crystal	functional	ΔV on dopant incorporation [Å3]	energy left over after taking out the dopant atom [eV]	magnitude of the irreversible volume change left after dopant removal [Å3]
substitutional Ga on Si site 1 (2 Ge and 2 Si neighbors) in layer 4 of the a-Ti$_{0.62}$(Si,Ge)0.38/Si$_{0.5}$Ge$_{0.5}$ interface (sample 1)	DFT-r2SCAN	1.32	0.00017	0.087
substitutional Sb on Si site 1 (1 Ge and 3 Si neighbors) in layer 4 of the a-Ti$_{0.50}$(Si,Ge)0.50/Si$_{0.5}$Ge$_{0.5}$ interface (sample 21)	DFT-r2SCAN	10.5	0.00048	0.54
sample 11 of the contact of amorphous Ti$_{0.50}$Si$_{0.50}$ on silicon with Si replaced by Ga at plane 3, site 1 (4 Si neighbours)	DFT-r2SCAN	-0.156	0.00052	0.20
sample 1 of the a-Ti$_{0.50}$(Si,Ge)0.50/Si$_{0.5}$Ge$_{0.5}$ contact stack with B in place of Si in the amorphous layer (site 2, coordination shell of 2 Ti, 3 Ge and 2 Si)	DFT-r2SCAN	-7.37	0.00080	0.31